[r2SCAN] TiNb₃C₄ (Cmmm): modulus of rigidity (G) = 213 GPa, Young's modulus E = 517 GPa